DFT results

crystal  case  method  result
Ge(100)-2×1 covered by SH and H (one each per dimer), same-side SH arrangement along the dimer row  reaction S-H* + AlMe3 → S-AlMe2* + CH4 (first ligand exchange), surface supercell of 1.28 nm²  r2SCAN+rVV10  zero-point vibrational energy (ZPVE) correction to the barrier height, measured from the adsorbed state -0.05 eV; ZPE(TS) − ZPE(separated reactants) 0.02 eV; zero-point vibrational contribution to ΔE_ads in the pre-reaction state 0.07 eV; change in the reaction energy on including ZPE, for separated reactants going to separated products 0.13 eV
α-quartz SiO2(0001) at an F density of 9.7 per nm²  etch step (*O)2SiF2 + CF3(g) → (*O)SiF2(CF3) + *O• (CF3• breaking the Si-O back bond, from the Si side), cell area 1.44 nm²  r2SCAN+rVV10  ΔZPE of activation from the adsorbed state -0.03 eV; ΔZPE of the transition state relative to the separated reactants -0.02 eV; change in zero-point energy on adsorption, before reaction 0.02 eV; ZPE(product) − ZPE(separated reactants) -0.01 eV